DFT results

Task: estimate the DFT-HSE06 result for Ga substituting for Si in beta-trisilicon tetranitride in P63/m (in the q = -1 charge state) (remark: its small supercell probably lowers the symmetry).
Answer: distance from Ga to N (the 4 nearest N) 1.87 Å and stretching force constant between Ga and N (the 4 nearest N) 12.3 eV/Å²